Calculated properties

We ran DFT-r2SCAN on CeVOSe2 (C2/m) and found that its volume magnetization μ_0M is 0.37 T and its spin polarisation P(E_F) is 97 %.